Simulation summary

According to DFT-LDA, GeNa4O8SnZn2 [P-1] (remark: doubtful) has a hole effective mass (harmonic mean over directions) of 1.944 m_0.
According to PBE+D4, selenium [P3121] has a hole effective mass (harmonic mean over directions) of 0.214 m_0. In the lab, it shows a hole mass of 1.4 m_e (trigonal, density-of-states).
At the PBE+D3(BJ) level, a sheet of Mo2S3Te [Cm] (2 layers) shows a hole effective mass (harmonic mean over directions) of 1.948 m_0.
According to r2SCAN+D3(BJ), SSeSn [Cm] has a hole effective mass (harmonic mean over directions) of 0.452 m_0.
According to r2SCAN meta-GGA, CsKSe3 [Cmc21] has a hole effective mass (harmonic mean over directions) of 2.570 m_0.
According to DFT (PBE), a freestanding sheet of ordered W0.5Mo0.5Te2 [C2/m] (3-layer-thick film) (remark: doubtful) has a hole effective mass (harmonic mean over directions) of 1.327 m_0.
According to r2SCAN+D3(BJ), Al3As4Ga3P2 [Cm] has a hole effective mass (harmonic mean over directions) of 0.233 m_0.
According to rev-vdW-DF2, a freestanding sheet of 1T-tin diselenide (2-layer-thick film) has a hole effective mass (harmonic mean over directions) of 0.331 m_0.